Within r2SCAN+rVV10, a stack of α-In2Se3-type In2S3 (fourfold side down), α-In2Se3-type In2S3 (fourfold side up) and α-In2Se3-type In2S3 (fourfold side up) (bottom to top) in AbBcA BaCcB CbAaC stacking (stacking listed bottom to top, anions in uppercase) (remark: not checked against measurements; rough, as the gap is nearly or fully closed) is found to have a layer 2 contribution to the CBM (layers counted from the bottom) of 5 % and a layer 3 contribution to the CBM (layers counted from the bottom) of 94 %. Within HSE06 on r2SCAN+rVV10 geometries, a 3-layer stack of MoSi2N4 in AbBcBbA BcCaCcB AbBcBbA stacking (stacking listed bottom to top, anions in uppercase) (remark: not checked against measurements) is found to have a layer 2 contribution to the CBM (layers counted from the bottom) of 100 % and a layer 3 contribution to the CBM (layers counted from the bottom) of 0.00 %.